Calculated properties

When a P substitutional on Mg in calcium titanate-type MgAl2O4 (1 of 10 replaced) is calculated with DFT (r2SCAN), the calculated energy gap between occupied and unoccupied states is 2.062 eV. When ScCuSe2 (space group P2/m) is calculated with DFT (PBEsol), the calculated energy gap between occupied and unoccupied states is 0.160 eV.